First-principles data

Formula, Functional, ΔE vs. initial structure [eV]
"Si: the Si(001) surface with 1 B, 4 P and 1 H added, structure 01337e", r2SCAN, -0.62
"HfO2: the (−111) surface of monoclinic HfO2 with 3 O and 2 H added, structure b50d1c", PBEsol, -1.52